Simulation summary

Crystal; Symmetry; System; Theory; Remark; Electron-phonon resistivity at 300 K [μΩ-cm]; experimental value
cubic Nb6VPt; No. 200; -; DFT-r2SCAN; doubtful; 98.9; -
Sr2Rh3Al; R-3m; -; DFT-r2SCAN; -; 26.7; -
tetragonal Ti4RhCu; No. 123; -; DFT-PBEsol; -; 22.9; -
trigonal Ta2W3CN4; No. 156; -; DFT-PBEsol; -; 44.4; -
trigonal HfZr4MoN6; No. 156; -; DFT-r2SCAN; -; 133.8; -
Zr2Al3; P4/m; -; DFT-r2SCAN; -; 32.9; -
trigonal Zr4CN3; No. 164; -; DFT-r2SCAN; -; 25.0; -
MgVRu2; P4/mmm; -; DFT-PBEsol; -; 18.7; -
cubic Cd2Y; No. 227; -; DFT-PBEsol; -; 51.5; -
Ir2AlGa; Fm-3m; on the lattice of Ir2ZnGa; DFT-r2SCAN; -; 7.7; -
tetragonal Ta2Ga; No. 139; -; DFT-PBEsol; -; 35.5; -
rhombohedral Hf2CS; No. 160; -; DFT-PBEsol; doubtful; 32.2; -
orthorhombic VMoSi; No. 46; -; DFT-r2SCAN; -; 52.0; -
orthorhombic TaNb2HfN4; No. 25; using the TaNb2VN4 cell parameters; DFT-r2SCAN; -; 23.2; -
hexagonal CaY3; No. 187; -; DFT-r2SCAN; doubtful; 227.2; -
Ca2AuCu; Amm2; -; DFT-PBEsol; -; 11.6; -
AlB2-type TiB2; P6/mmm; -; DFT-r2SCAN; -; 6.8; resistivity 7 μΩ cm
Ti2PtPdGa2; P-6m2; -; DFT-r2SCAN; -; 27.3; -
orthorhombic RuRh2Al4; No. 65; -; DFT-PBEsol; -; 16.1; -
cubic ZrV4W; No. 216; -; DFT-PBEsol; -; 114.8; -
orthorhombic Zr2WSi6; No. 21; -; DFT-r2SCAN; -; 20.3; -
Ag5Cu3; P4/mmm; -; DFT-r2SCAN; -; 2.8; -
PtPd6Au; Fm-3m; -; DFT-r2SCAN; -; 11.1; -
hexagonal Zr6Si2P; No. 189; using the Zr6Al2P cell parameters; DFT-PBEsol; -; 33.6; -
cubic Ti2NbCu; No. 225; using the Ti2NbPd cell parameters; DFT-r2SCAN; -; 45.4; -
beta-diniobium carbide; No. 162; -; DFT-PBEsol; -; 34.3; Nb2C (hcp, P63/mmc): resistivity 65 μΩ cm (298 K)
tetragonal Ba2NbS2Se2; No. 139; -; DFT-r2SCAN; -; 109.0; -
monoclinic AuCuZn4; No. 12; -; DFT-r2SCAN; -; 6.1; -
tetragonal Sc4TiC4; No. 87; -; DFT-r2SCAN; -; 84.1; -
tetragonal TaIrPtNi; No. 119; -; DFT-PBEsol; -; 15.6; -
tetragonal PtCuAg2; No. 99; -; DFT-PBEsol; -; 3.4; -
cubic Li2RhGa; No. 216; -; DFT-PBEsol; -; 7.9; -